Simulation summary

amorphous phase of InGaZnO4 (3 K/ps quench), O atom (neighbours Zn at 1.87 Å (which has 3 O), In at 2.15 Å (5 O), In at 2.16 Å (4 O), Zn at 2.40 Å (5 O); 3.57 Å from the defect) at an O vacancy (charge +1; the missing O was bonded to 1 In, 1 Ga and 1 Zn; nearest metals In at 2.0 Å, Zn at 2.0 Å, Ga at 2.6 Å, Ga at 3.2 Å and In at 3.8 Å)
functional: r²SCAN
remark: a learned potential made the glass; it may ionize in a larger cell; this form is never the stable one in HSE06
l = 0 component of the spin population in the atom's PAW augmentation sphere: 0.005 electrons
p spin population ρp inside the atom's PAW sphere: 0.024 electrons